Computed values

diffusion of Cl along the coincidence interface between Rh(111) and N-terminated TiN(111), matched at 16:13 surface cells, rotated by 13.9°, TiN strained by -0.4% and -0.4% by DFT (PBEsol) (remark: the same calculation in r2SCAN missed its lab check; an idealized interface) => substitutional Cl energy relative to the most stable Cl site there 0.00 eV, substitutional chlorine–rhodium vacancy pair energy relative to the most stable chlorine state there 0.31 eV